Formula, Case, Method, Remark, Shortest Al–O bond [Å], Al-O bond length (max) [Å], d(Al–Cl_ads) [Å]
bare α-Al2O3(0001), "surface Al atom (bonded to 3 O, and to Cl of the adsorbate; 0.5 Å above the adsorbate-free surface's top heavy atom) beside reacted Cl2 (split into Cl (on O) and Cl (on Al)), coverage 0.73 per nm²", r²SCAN+rVV10, other products may be lower, 1.76, 1.77, 2.13